r2SCAN+rVV10 predicts that Al3InSTe5 (Cm) (under 3 GPa pressure) has a largest In–ligand distance in the first coordination shell of 2.897 Å and a ΔV/V of -9.390 %.
DFT (r2SCAN) gives GaInZn2MgO6 (Pm) (ε_biax = +1% in the (001) plane) a largest In–ligand distance in the first coordination shell of 2.252 Å and an εzz (z normal to the (001) plane) of -0.840 %.
DFT (PBEsol) predicts that InB3N3P (Amm2) (at 2 GPa) has a largest In–ligand distance in the first coordination shell of 2.202 Å and a ΔV/V of -3.815 %.